Computed values

* MoCrC2 (space group P-3m1), chromium-site manganese (Mn_Cr) (site 1 of 2), 1 out of 8: DFT (r2SCAN) substitution energy 0.27 eV
* NbCuAl2 (space group P4/mmm), Zn substituting for Cu, 1 in 8: hybrid DFT (HSE06) density of states within about 0.4 eV of the Fermi level 0.193 states/eV per atom
* Au3In3Sb (space group R-3), (0001) surface, 11.2 Å film: DFT (r2SCAN) mean distance to the nearest neighbour 2.802 Å, distance between the film's outermost nuclei 9.158 Å, shortest distance between two atoms 2.776 Å
* VRu, (110) film, about 13 Å thick: HISS work function 4.76 eV
* Sr6AuN (space group C2/m): DFT (r2SCAN) lattice constant a 7.331 Å, lattice constant b 12.65 Å, lattice constant c 7.164 Å
* InGa3Se3S (space group Pm), sheet, 2 layers: r2SCAN+D4+SOC (remark: doubtful) ionization potential 5.70 eV
* Ti5Ni3 (space group P4/mmm), (110) surface, 4.2 Å film: hybrid DFT (HSE06) (remark: doubtful: it includes the strain energy of another functional's geometry) surface energy 1.90 J/m2
* PtAu4Ag (space group Cmc21), (010) surface, 22.1 Å film: PET-OMAD-S (machine-learned potential) (remark: doubtful: the cells may differ in a second way, such as a distortion that only some of them made, so their differences needn't come from the stated change) surface energy 1.17 J/m2
* VW2TaS8 (space group P3m1), neutral interstitial vanadium, 36-site supercell: rVV10 density of states within about 0.4 eV of the Fermi level 0.464 states/eV per atom, spin polarisation near the Fermi level -1.18 %, net spin moment of the cell 6.609 μB, largest spin moment on one atom 2.689 μB
* Mg5Al9 (space group R-3m), aluminum-site lead (Pb_Al) (site 1 of 3), 1 out of 36: SG4 substitution energy 0.55 eV
* fcc ruthenium monohydride, ruthenium-site manganese (Mn_Ru), 1 out of 16: hybrid DFT (HSE06) density of states within about 0.4 eV of the Fermi level 0.410 states/eV per atom, spin polarisation near the Fermi level -8.72 %, net spin moment of the cell 2.805 μB, largest spin moment on one atom 3.841 μB
* (10-10)-oriented Sr2Ni3 surface (space group P-3m1), film thickness 3.5 Å: PBEsol+SOC density of states within about 0.2 eV of the Fermi level 1.107 states/eV per atom, largest spin moment on one atom 0.468 μB, largest orbital moment on one atom, in size 0.045 μB
* BaCaZn, (110)-cut slab, roughly 11 Å in thickness, outermost Ba sites occupied by Sr: HISS computed band gap 0.00 eV
* CsRb2Cr3Se6 (space group Cm): PBEsol+U hole mass (harmonic mean over directions) 0.980 m_e, largest spin moment on one atom 3.329 μB
* HfSTe, sulfur-site bromine (Br_S) in a sheet, doped with 12.5% bromine: DFT-LDA density of states within about 0.4 eV of the Fermi level 0.279 states/eV per atom
* HfMoCN (space group P31m), Bi substituting for Mo (3-fold site), 1 in 9: DFT (r2SCAN) lattice constant a 5.359 Å, lattice constant c 5.872 Å, mean distance from the doped site to its 3 nearest neighbours 2.383 Å, change in volume per atom 2.079 %